First-principles data

crystal  system  theory  remark  result
clean W(110) surface  reaction Hf(NMe2)4 → C8H23HfN4* + H* (by C-H scission; Hf(NMe2)4 = tetrakis(dimethylamido)hafnium) at a full inhibitor layer of octylphosphonic acid (bound by OctPO3H2 → PC8H18O3* + ½ H2; 5.4 per nm²), less one molecule per cell,, 1.48 nm² cell  rev-vdW-DF2//r2SCAN+rVV10  not checked against measurements; from a constrained structure, not a true saddle; the inhibitors move aside, over an unknown barrier; the reference layer relaxed to a lower form  transition-state energy (relative to the separated reactants) 6.51 eV; activation barrier (from the adsorbed state) 6.99 eV; shift of the transition-state energy by the inhibitor (inhibited less uninhibited surface, each at its best site) 9.55 eV
wurtzite CoO(0001) with 5.7 bridging OH per nm² (a model of native cobalt oxide)  reaction Hf(NO3)4 → Hf(NO3)3* + NO3*, 1.40 nm² cell  rev-vdW-DF2//r2SCAN+rVV10  r2SCAN+rVV10 missed its lab check on barriers; a lower path may exist; this method nearly closes the oxide's gap  transition-state energy (relative to the separated reactants) -1.56 eV
clean Ru(0001) surface  reaction Ir(MeCp)(chd) → Ir(chd)* + MeCp* (Ir(MeCp)(chd) = (1,3-cyclohexadiene)(methylcyclopentadienyl)iridium), 1.01 nm² cell  rev-vdW-DF2//r2SCAN+rVV10  r2SCAN+rVV10 missed its lab check on barriers; a higher saddle may lie on the way; crowded by its periodic images  transition-state energy (relative to the separated reactants) -2.98 eV
amorphous HfO2 with 6.7×10¹⁴ OH/cm²  reaction HfCl4 → HfCl3* + Cl* at a full inhibitor layer of benzoic acid (bound by PhCOOH + OH* → C7H5O2* + H2O; 5.0 per nm²), 1.19 nm² cell  optB88-vdW//r2SCAN+rVV10  not checked against measurements; a higher saddle may lie on the way; one patch of a glass that a learned potential made  transition-state energy (relative to the separated reactants) 2.30 eV; activation barrier (from the adsorbed state) 2.86 eV; shift of the transition-state energy by the inhibitor (inhibited less uninhibited surface, each at its best site) 4.30 eV
clean Rh(111) surface  reaction Ru(tmm)(CO)3 → C7H5O3Ru* + H* (by C-H scission; Ru(tmm)(CO)3 = tricarbonyl(trimethylenemethane)ruthenium) at a full inhibitor layer of aniline (bound by aniline → C6H6N* + ½ H2; 3.0 per nm²), less one molecule per cell,, 0.99 nm² cell  optB88-vdW//r2SCAN+rVV10  not checked against measurements; its electronic state is in doubt; r2SCAN+rVV10's magnetism here may be an artefact  transition-state energy (relative to the separated reactants) 0.03 eV; activation barrier (from the adsorbed state) 0.89 eV; shift of the transition-state energy by the inhibitor (inhibited less uninhibited surface, each at its best site) 2.68 eV; reaction energy (from the separated reactants to the adsorbed products) -0.55 eV
clean Cu(111) surface  reaction HfCp(NMe2)3 → Hf(C5H5)(NMe2)2* + NMe2* (HfCp(NMe2)3 = (cyclopentadienyl)tris(dimethylamido)hafnium) at a full inhibitor layer of isopropanol (bound by iPrOH → C3H7O* + ½ H2; 3.4 per nm²), 1.48 nm² cell  rev-vdW-DF2//r2SCAN+rVV10  not checked against measurements; the inhibitors move aside, over an unknown barrier  transition-state energy (relative to the separated reactants) 1.89 eV; activation barrier (from the adsorbed state) 2.47 eV; shift of the transition-state energy by the inhibitor (inhibited less uninhibited surface, each at its best site) 2.09 eV; reaction energy (from the separated reactants to the adsorbed products) 1.60 eV
Si0.5Ge0.5(100) surface with each dimer's Si bearing OH and its Ge bearing H, on alternate sides of the dimer row  reaction O-H* + Ru(tmm)(CO)3 → O-Ru(CO)3(tmm·H)* (Ru(tmm)(CO)3 = tricarbonyl(trimethylenemethane)ruthenium) at a full inhibitor layer of (dimethylamino)trimethylsilane (bound by SiMe3(NMe2) + H* → SiC3H9* + C2H7N; 3.3 per nm²), less one molecule per cell,, 1.22 nm² cell  rev-vdW-DF2//r2SCAN+rVV10  not checked against measurements; one random arrangement of the alloy  transition-state energy (relative to the separated reactants) 0.98 eV; activation barrier (from the adsorbed state) 1.45 eV; shift of the transition-state energy by the inhibitor (inhibited less uninhibited surface, each at its best site) 0.54 eV; reaction energy (from the separated reactants to the adsorbed products) 0.10 eV
clean (001) surface of C54-TiSi2  reaction C2H3O2* + H2O → AcOH + OH* at a full inhibitor layer of acetic acid (bound by AcOH → C2H3O2* + H*; 3.2 per nm²), 1.57 nm² cell  r2SCAN+rVV10  this method missed its lab check on layers' densities and losses; the slab has a lower form  transition-state energy (relative to the separated reactants) -0.17 eV; reaction energy (from the separated reactants to the adsorbed products) -0.40 eV; reaction energy (from the separated reactants to the separated products) 1.01 eV; desorption energy of the gaseous product 1.41 eV
bare TiN(100)  reaction [C5H7O2]* + Mo(CO)6 → [C5H7O2]Mo(CO)5* + CO at a full inhibitor layer of acetylacetone (enol) (bound by Hacac → C5H7O2* + ½ H2; 3.4 per nm²), 1.78 nm² cell  r2SCAN+rVV10  not checked against measurements; from a constrained structure, not a true saddle  transition-state energy (relative to the separated reactants) 3.62 eV
amorphous SiO2 with 4.1×10¹⁴ OH/cm²  reaction O-[C5H10F3Si]* + HfCl4 → O-HfCl3* + [C5H10F3Si]Cl at a full inhibitor layer of (dimethylamino)dimethyl(3,3,3-trifluoropropyl)silane (bound by SiMe2(C2H4CF3)(NMe2) + H* → SiC5H10F3* + C2H7N; 2.1 per nm²), 1.45 nm² cell  r2SCAN+rVV10  not checked against measurements; one patch of a glass that a learned potential made; the slab has a lower form  transition-state energy (relative to the separated reactants) 1.27 eV; activation barrier (from the adsorbed state) 1.95 eV; reaction energy (from the separated reactants to the adsorbed products) -0.17 eV; reaction energy (from the separated reactants to the separated products) 0.48 eV
amorphous MoO3 with an OH density of 4.1 nm⁻², as a model of native Mo oxide  reaction O-[C4H12NSi]* + Ru(EtCp)2 → O-Ru(EtCp)* + [C4H12NSi]EtCp (Ru(EtCp)2 = bis(ethylcyclopentadienyl)ruthenium) at a full inhibitor layer of bis(dimethylamino)dimethylsilane (bound by SiMe2(NMe2)2 + H* → SiC4H12N* + C2H7N; 2.0 per nm²), 1.46 nm² cell  r2SCAN+rVV10  not checked against measurements; a structure isn't fully relaxed; from a constrained structure, not a true saddle; one patch of a glass that a learned potential made  transition-state energy (relative to the separated reactants) 2.18 eV; activation barrier (from the adsorbed state) 2.94 eV
amorphous Si3N4 with 4.3 NH2 and 4.3 NH per nm²  reaction N-H* + Ru(tmm)(CO)3 → N-Ru(CO)3(tmm·H)* (Ru(tmm)(CO)3 = tricarbonyl(trimethylenemethane)ruthenium) at a full inhibitor layer of octylphosphonic acid (bound by OctPO3H2 + NH2* → PC8H18O3* + NH3; 4.3 per nm²), less one molecule per cell,, 1.16 nm² cell  HSE06-D3(BJ)//r2SCAN+rVV10  not checked against measurements; a lower path may exist; energies may be too low, as the slab itself rearranged; from a constrained structure, not a true saddle; its edge-sharing tetrahedra may be unusually reactive; one patch of a glass that a learned potential made; the reference layer relaxed to a lower form; the slab has a lower form  transition-state energy (relative to the separated reactants) 5.28 eV; activation barrier (from the adsorbed state) 5.95 eV; shift of the transition-state energy by the inhibitor (inhibited less uninhibited surface, each at its best site) 4.93 eV
amorphous TiO2 with 4.1 OH per nm²  reaction Ru(acac)2(CO)2 → Ru(acac)(CO)2* + acac* (Ru(acac)2(CO)2 = bis(acetylacetonato)dicarbonylruthenium), 1.46 nm² cell  ωB97M-V//r2SCAN+rVV10  r2SCAN+rVV10 missed its lab check on barriers; one patch of a glass that a learned potential made; the saddle may be that of another motion  transition-state energy (relative to the separated reactants) -0.83 eV; largest barrier from a minimum on the path itself 0.90 eV
clean Mo(110) surface  reaction [C4H9S]* + MoF6 → F* + [C4H9S]MoF5* at a full inhibitor layer of butanethiol (bound by BuSH → C4H9S* + ½ H2; 5.9 per nm²), 1.54 nm² cell  rev-vdW-DF2//r2SCAN+rVV10  not checked against measurements; from a constrained structure, not a true saddle; the top may be a constrained point on the way into the layer  transition-state energy (relative to the separated reactants) 0.70 eV
hydroxylated rutile SnO2(110), with 4.7 terminal OH and 4.7 bridging OH per nm²  reaction O-H* + MoO2Cl2 → O-MoO2Cl* + HCl at a full inhibitor layer of (dimethylamino)trimethylsilane (bound by SiMe3(NMe2) + H* → SiC3H9* + C2H7N; 2.3 per nm²), less one molecule per cell,, 1.29 nm² cell  r2SCAN+rVV10  not checked against measurements; sensitive to the slab's thickness  transition-state energy (relative to the separated reactants) -0.32 eV; activation barrier (from the adsorbed state) 0.67 eV; shift of the transition-state energy by the inhibitor (inhibited less uninhibited surface, each at its best site) 0.00 eV; reaction energy (from the separated reactants to the adsorbed products) -0.63 eV; reaction energy (from the separated reactants to the separated products) -0.24 eV
amorphous Al2O3 with 7.2 OH per nm²  reaction [C6H5FN]* + MoCl5 → Cl* + [C6H5FN]MoCl4 at a full inhibitor layer of FC6H4NH2 (bound by FC6H4NH2 + OH* → C6H5NF* + H2O; 3.6 per nm²), less one molecule per cell,, 1.11 nm² cell  r2SCAN+rVV10  not checked against measurements; from a constrained structure, not a true saddle; one patch of a glass that a learned potential made; the products lie above the transition state; the slab has a lower form  transition-state energy (relative to the separated reactants) -0.49 eV
hydroxylated w-ZnO(0001) with 5.6 bridging OH nm⁻²  reaction O-H* + Ru(EtCp)2 → O-Ru(EtCp)* + EtCpH (Ru(EtCp)2 = bis(ethylcyclopentadienyl)ruthenium) at a full inhibitor layer of (dimethylamino)trimethylsilane (bound by SiMe3(NMe2) + H* → SiC3H9* + C2H7N; 2.8 per nm²), 1.44 nm² cell  r2SCAN+rVV10  not checked against measurements; from a constrained structure, not a true saddle; the polar slab has an unscreened field  transition-state energy (relative to the separated reactants) 4.39 eV; activation barrier (from the adsorbed state) 4.90 eV; shift of the transition-state energy by the inhibitor (inhibited less uninhibited surface, each at its best site) 3.63 eV
clean tungsten-terminated WC(0001)  reaction Hf(NMe2)4 → C8H23HfN4* + H* (by C-H scission; Hf(NMe2)4 = tetrakis(dimethylamido)hafnium) at a full inhibitor layer of aniline (bound by aniline → C6H6N* + ½ H2; 3.4 per nm²), 0.88 nm² cell  rev-vdW-DF2//r2SCAN+rVV10  not checked against measurements; from a constrained structure, not a true saddle; the layer has a lower form  transition-state energy (relative to the separated reactants) 1.37 eV; shift of the transition-state energy by the inhibitor (inhibited less uninhibited surface, each at its best site) 4.38 eV
distorted bare cubic TaN(100) surface  reaction [C6H6N]* + Ta(NMe2)5 → NMe2* + [C6H6N]Ta(NMe2)4* (Ta(NMe2)5 = pentakis(dimethylamido)tantalum) at a full inhibitor layer of aniline (bound by aniline → C6H6N* + ½ H2; 3.9 per nm²), 1.54 nm² cell  rev-vdW-DF2//r2SCAN+rVV10  not checked against measurements; from a constrained structure, not a true saddle; its electronic state is in doubt; the ideal slab's distortion is peculiar to this cell  transition-state energy (relative to the separated reactants) 7.38 eV; activation barrier (from the adsorbed state) 7.98 eV
bare Ir(111)  reaction [C4H9S]* + MoO2Cl2 → Cl* + [C4H9S]MoO2Cl at a full inhibitor layer of butanethiol (bound by BuSH → C4H9S* + ½ H2; 5.7 per nm²), less one molecule per cell,, 1.59 nm² cell  r2SCAN+rVV10  not checked against measurements; from a constrained structure, not a true saddle; the products lie above the transition state; the top may be a constrained point on the way into the layer  transition-state energy (relative to the separated reactants) -0.50 eV
clean Co(0001) surface  reaction [C5H14NSi]* + CoCp(CO)2 → C5H5* + [C5H14NSi]Co(CO)2* (CoCp(CO)2 = dicarbonyl(cyclopentadienyl)cobalt) at a full inhibitor layer of (dimethylamino)trimethylsilane (bound by SiMe3(NMe2) → SiC5H14N* + ½ H2; 2.0 per nm²), 1.47 nm² cell  optB88-vdW//r2SCAN+rVV10  not checked against measurements; from a constrained structure, not a true saddle  transition-state energy (relative to the separated reactants) 1.25 eV; activation barrier (from the adsorbed state) 2.88 eV
Si(100)-(2×1) surface with one OH and one H per dimer and all OH groups aligned on one side of the row  reaction O-[C3H9Si]* + HfCl4 → O-HfCl3* + [C3H9Si]Cl at a full inhibitor layer of (dimethylamino)trimethylsilane (bound by SiMe3(NMe2) + H* → SiC3H9* + C2H7N; 3.4 per nm²), less one molecule per cell,, 1.18 nm² cell  rev-vdW-DF2//r2SCAN+rVV10  not checked against measurements  transition-state energy (relative to the separated reactants) 1.17 eV; activation barrier (from the adsorbed state) 1.98 eV; reaction energy (from the separated reactants to the adsorbed products) -0.80 eV; reaction energy (from the separated reactants to the separated products) -0.55 eV